1. ZnInGaO4 (space group R3m), Ti on Ga's site, ordered model, charge +1, no free-carrier scattering, 1e20 defects/cm³: r2SCAN + T-matrix and Boltzmann transport (remark: this method missed its lab check on dopants that give free carriers; the defect's scattering is probably a little low; the real, disordered material conducts heat much less well) in-plane (⊥ c) lattice thermal conductivity at 300 K 26.5 W m⁻¹ K⁻¹, κL ∥ c at 300 K 19.3 W m⁻¹ K⁻¹
2. beta-Si3N4 (space group P6_3/m, no. 176), Fe-for-Si substitution (FeSi), net charge 0, S = 2 spin state, roughly Cs-symmetric: HSE06 hybrid DFT (remark: the ground state is unsure) combined contribution of all iron atoms to the net spin magnetisation 3.51 electrons, combined contribution of all nitrogen atoms to the net spin magnetisation 0.38 electrons, combined contribution of all silicon atoms to the net spin magnetisation 0.11 electrons
3. diamond-cubic Ge (space group Fd-3m), Ir on Ge's site, net spin 1 μB at charge 0 and 0 μB at charge -1: HISS (remark: the spin is unsure; such values missed their lab check) Franck–Condon relaxation energy in charge state 0 after a vertical transition from charge state -1 0.21 eV, Huang–Rhys S of the final charge state 0 after a vertical transition at the geometry of charge state -1 16, effective phonon energy at charge 0, 0/-1 configuration coordinate 13 meV, Franck–Condon relaxation energy in charge state -1 after a vertical transition from charge state 0 0.19 eV, Huang–Rhys S of the final charge state -1 after a vertical transition at the geometry of charge state 0 17, effective phonon energy at charge -1, 0/-1 configuration coordinate 11 meV
4. Ni2Si (space group Pnma), (110) surface, outer planes as cut: Ni/Ni/Ni/Ni at depths of 0.0/0.4/0.6/1.0 Å, axes: 5.0 × 3.7 × 7.0 Å: r2SCAN+rVV10//rev-vdW-DF2 (remark: not checked against measurements) surface energy per unit area (at mid-range chemical potentials) 2.98 J/m2